third transition state in the aqueous cleavage of the Hf-O bond of Hf(OH)3-OY(OH)2(H2O) (a cluster model of doped or mixed HfO2) by HF2⁻, 3 further explicit waters, etchant at 1 mol/L, a path on which the metal first binds the new group; at this point: Hf-O breaks | B3LYP-D4/C-PCM | Hf-O distance (bond to the leaving group) 2.915 Å | magnitude of the imaginary frequency 102 cm-1